PBEsol gives a neutral F vacancy (VF) in rhombohedral strontium hexafluorogermanate [R-3] (supercell size: 32 atoms) a theoretical maximum gap around the Fermi energy of 3.293 eV and a theoretical E_LUMO − E_HOMO of 0.728 eV. r2SCAN predicts that a neutral S interstitial in BaCu3S3 [Pm-3n] (28-atom cell) has a largest displacement of a host atom of 0.997 Å. SevenNet-l3i5 (machine-learned potential) gives a neutral Sb vacancy (10-fold site) in RbK3Au2Sb2 [Pm] (32-atom cell, from the pure elements) a formation energy E_f of 1.79 eV. PBEsol gives the (101) surface of PrAgSb2 [P4/nmm] (4.0 Å film) a specific surface energy of 0.94 J m-2. PBEsol predicts that monoclinic InTeS(001) [P2_1/c] (film thickness 13.2 Å) has a theoretical bandgap energy of 0.43 eV. HSEsol gives cubic CuMoTi2(110) [Fm-3m] (film thickness 8.7 Å) (remark: doubtful: it includes the strain energy of another functional's geometry) a specific surface energy of 2.40 J m-2. rev-vdW-DF2 gives a neutral Mo vacancy (VMo) (site 1 of 2) in orthorhombic ordered Ta0.5Nb0.5MoS4 [Pmm2] (24-atom simulation cell, with respect to the elemental phases) (remark: doubtful: it includes the strain energy of another functional's geometry) a formation energy E_f of 6.31 eV. PBEsol gives a neutral Ge vacancy (VGe) in orthorhombic CuBa2GeSi2 [Fmmm] (supercell size: 24 atoms) a mean density of states in a window of roughly ±0.4 eV centred on EF of 0.467 states/eV per atom. MACE-MPA-0 (machine-learned potential) predicts that Pd5Te [Cmmm] has a Hill-averaged shear modulus GH of 27.34 GPa, a Hill-averaged Young's modulus of 76.96 GPa, a Poisson's ratio (Voigt–Reuss–Hill average) of 0.408, a longitudinal sound velocity vl (polycrystalline) of 3.965 km s⁻¹, a vt (polycrystal) of 1.565 km s⁻¹ and a Debye temperature from elastic wave velocities of 208.0 K. HISS predicts that KSnFI2 [P21/m] has a theoretical Eg^dir of 3.602 eV and an orientationally averaged effective hole mass (harmonic average) of 1.080 mₑ. HSE06 gives orthorhombic Ga2Ni2Ca [Fmmm] a theoretical bandgap energy of 0.00 eV. HSE06+D3(BJ) predicts that a Pd atom occupying a Ta lattice site (PdTa) (site 1 of 3) in 4H(a)-tantalum(IV) selenide (1 out of 16) (remark: doubtful: the cells may differ in a second way, such as a distortion that only some of them made, so their differences needn't come from the stated change) has a ΔE_sub of 1.61 eV.